First-principles data

Crystal, Symmetry, Functional, Remark, Top optical phonon [cm-1]
Ti4Zr, I4/m, SevenNet-l3i5 (machine-learned potential), doubtful: it relaxed to a cell whose proportions differ from the given one's by over 8%; without LO-TO splitting, 184